DFT results

Pb(N3)Br in Pnma by r2SCAN → net magnetization 0.00 μ_B/atom
K2TiWO6 in R3m by r2SCAN → net magnetization 0.00 μ_B/atom
trigonal CoLiCs2Br6 in P-3m1, No. 164 by r2SCAN+rVV10 → net magnetization 0.00 μ_B/atom
orthorhombic VCu2RbS4 in Ama2, No. 40 by r2SCAN+rVV10 → net magnetization 0.00 μ_B/atom
orthorhombic USr2BaN4 in Fmm2, No. 42 by r2SCAN → net magnetization 0.00 μ_B/atom
hexagonal BaNdO4B in P-6m2, No. 187 by r2SCAN (remark: 4f moments left out) → net magnetization 0.00 μ_B/atom
rhombohedral GaZr4C3 in R-3m, No. 166 by r2SCAN → net magnetization 0.00 μ_B/atom
LaBeAlSi2 in P3m1 by r2SCAN → net magnetization 0.00 μ_B/atom
monoclinic K3P4F3 in P2/m, No. 10 by r2SCAN+rVV10 → net magnetization 0.00 μ_B/atom
monoclinic ordered Hg0.5Cd0.5P2 in Pc, No. 7 by r2SCAN+rVV10 → net magnetization 0.00 μ_B/atom
orthorhombic Th2KSe6 in Immm, No. 71 by r2SCAN+rVV10 → net magnetization 0.00 μ_B/atom
tetragonal BiTlCs2Br6 in P4/m, No. 83 by r2SCAN+rVV10 → net magnetization 0.00 μ_B/atom
orthorhombic ordered Na0.5Li0.5I in Pna21, No. 33 by r2SCAN+rVV10 → net magnetization 0.00 μ_B/atom
monoclinic RuAsP in P2/m, No. 10 by r2SCAN → net magnetization 0.00 μ_B/atom
Hf3Pt3ZnSb2 in Imm2 by HSE06 → net magnetization 0.00 μ_B/atom
triclinic Ni2La2I in P-1, No. 2 by r2SCAN → net magnetization 0.00 μ_B/atom
Al2TeS2 in Imm2 by r2SCAN+rVV10 → net magnetization 0.00 μ_B/atom
orthorhombic BiAgCa in Pnma, No. 62 by r2SCAN → net magnetization 0.00 μ_B/atom
rhombohedral Cu2CsSCl in R-3m, No. 166 by HSE06 → net magnetization 0.00 μ_B/atom
K3NaH4 in Pm-3m by rev-vdW-DF2 → net magnetization 0.00 μ_B/atom
TlCuBe2Te4 in Pc by r2SCAN → net magnetization 0.00 μ_B/atom
KNaB10C2 in I4/m by r2SCAN → net magnetization 0.00 μ_B/atom
rhombohedral Pd3Ca2Li in R-3m, No. 166 by PBEsol → net magnetization 0.00 μ_B/atom
hexagonal AuBaSb in P-6m2, No. 187 by r2SCAN+rVV10 → net magnetization 0.00 μ_B/atom